First-principles data

When a germanium vacancy paired with an oxygen interstitial ($\mathrm{V_{Ge}}$–$\mathrm{O_{i}}$) in zinc-blende Si$_{0.5}$Ge$_{0.5}$ in F$\bar{4}$3m (ordered-alloy cell, N↑ − N↓ equivalent to 1 μB with defect charge -1 and 0 μB with defect charge -2) is calculated with DD-r2SCAN + one-dimensional multiphonon theory with HSE06 coupling (remark: the same atoms are lower as another defect; such values missed their lab check badly, and real capture can be far faster), the direct non-radiative multiphonon capture cross-section for electrons at room temperature, defect initially in charge state -1 is 1.5e-16 cm². When the gas-phase protolysis Pt(CH3)2(cod) + H2O2 → Pt(CH3)(OOH)(cod) + CH4 (cod: 1,5-cyclooctadiene) is calculated with ωB97X-D3(BJ), the length of the first reactant's platinum–carbon bond undergoing reaction is 2.06 Å, the Mayer bond index for the Pt-C bond that reacts in the first reactant is 0.93, the Pt partial charge in the first reactant (Hirshfeld scheme) is 0.36 e, the d(H–O) of the reacting bond in the second reactant is 0.97 Å and the second-reactant Mayer bond order for the H–O bond that undergoes reaction is 0.98. When the reaction SiI$_{2}$OC(CH$_{3}$)(CHC(CH$_{3}$)(O))* → SiIOC(CH$_{3}$)(CHC(CH$_{3}$)(O))* + I* at the Ni/Si-terminated NiSi(010) surface, with lattice constants b < a < c is calculated with harmonic transition-state theory on r2SCAN+rVV10//rev-vdW-DF2 (remark: the same calculation in rev-vdW-DF2 missed its lab check on barriers; the barrier may be too low, as DFT didn't follow the whole path), the log10 k$_{f}$(200 °C) in s⁻¹ is 10.0, the log10 k$_{f}$(300 °C) in s⁻¹ is 10.4, the log10 k$_{f}$(400 °C) in s⁻¹ is 10.7 and the log₁₀(k_−1/s⁻¹), reverse step, per site with θ = 1 for each reacting adsorbate, T = 300 °C is 2.4. When the reaction Rh(C2H4)2(acac)* → Rh(C2H4)(acac)* + C2H4* on Rh(211) precovered with 11.2 B per nm² (1.78 nm² cell, acac: acetylacetonate) is calculated with r2SCAN+rVV10//rev-vdW-DF2 (remark: the same calculation in rev-vdW-DF2 missed its lab check on clean surfaces' barriers; DFT didn't follow the whole path; the slab's lower magnetic state isn't used; it binds differently on the clean surface), the coverage-induced shift of the transition-state energy from its clean-surface value, both relative to the gas phase is 0.04 eV. When an O atom (in Cl2MoO2; bonded to Mo, and to 2 Si of the surface) of reacted MoO2Cl2 (split into Cl2MoO (on O) and O (on Si)) on OH–Si(111) with 100% coverage of the atop sites (surface coverage 0.87 nm⁻²) is calculated with r2SCAN on r2SCAN+rVV10 geometries (remark: an idealized termination; other products may be lower), the ground-state Bader charge of O is -1.63 e, the final-state Bader charge of O, including the core-hole charge is -1.00 e and the adsorbate Bader electron gain in the core-hole state (overstates charge transfer) is 0.24. When hydrolytic Si–Si scission of Si(OH)$_{3}$-Si(GeH$_{3}$)$_{3}$, a cluster model for SiGe, in water (adduct-free direct route in pure H₂O, 3 explicit waters in addition to the reactants) is calculated with ωB97M-V/SMD//B3LYP-D4 (remark: this method missed its lab check), the ΔE‡_elec(gas) contribution to ΔG‡ (25 °C) is 61.7 kJ mol⁻¹, the implicit-solvent correction to the activation free energy at 25 °C is -26.6 kJ mol⁻¹, the zero-point energy contribution to the Gibbs free energy of activation at 25 °C is -0.2 kJ mol⁻¹, the thermal correction to ΔH‡ at 25 °C (ZPE not included) is -2.6 kJ mol⁻¹ and the −TΔS‡ at 25 °C is 51.2 kJ mol⁻¹. When a C atom (bonded to F and 2 C; one of 2 alike) of intact adsorbed hexafluorobutadiene on adsorbate-free Al (111) facet (surface coverage 0.91 nm⁻²) is calculated with PBEsol ΔSCF on r2SCAN+rVV10 geometries (remark: not checked against measurements; at best metastable, as a reacted form is lower), the core-level C 1s binding-energy shift (relative to C bonded to 2 C and F in gaseous C4F6, after adding the adsorbate-free surface's work function) is -3.66 eV. When O adsorbed on Si/Ti-terminated TiSi(210) (axes b < c < a, 1.0 O atoms/nm², most stable site) is calculated with rev-vdW-DF2 (remark: this method missed its lab check on pure metals), the O adsorption energy E$_{ads}$ referenced to gas-phase H$_{2}$O minus H$_{2}$ (negative values are exothermic) is -1.67 eV. We ran DFT (r2SCAN) on Au on Al's site in Al8SbAs7 in F-43m (an ordered alloy, on the 16e site with 3 As + 1 Sb neighbours at a mean 2.49 Å) (remark: the spin is unsure) and found that its number of unpaired electrons in the 0 charge state is 2, its number of unpaired electrons in the -1 charge state is 1, its number of unpaired electrons in the -2 charge state is 0.0, its Au site-projected magnetic moment inside the PAW augmentation sphere, defect charge 0 is 0.25 μB and its Au site-projected magnetic moment inside the PAW augmentation sphere, defect charge -1 is 0.14 μB. When one Ti atom on substrate-free monolayer 1H-MoSe$_{2}$ with a Mo-centred vacancy complex that includes all six Se neighbours, three from each face is calculated with rev-vdW-DF2 on r2SCAN+rVV10 geometries (remark: not checked against measurements; may not be converged; the empty opening is metastable; leaving the opening costs more), the trans-sheet penetration energy barrier measured from the deepest adsorption or binding site is 0.80 eV. When the gas-phase ligand exchange SnH(CH3)3 + BH3 → SnH2(CH3)2 + BH2CH3 is calculated with PBE0-D3(BJ)//ωB97X-D3(BJ) (remark: not checked against measurements), the enthalpy change of the reaction at 298 K is -36.0 kJ mol⁻¹. When gaseous YCl3(PMe3) (name: trichloro(trimethylphosphine)yttrium) is calculated with ωB97M-V without VV10//ωB97X-D3(BJ), the permanent dipole moment is 5.16 D.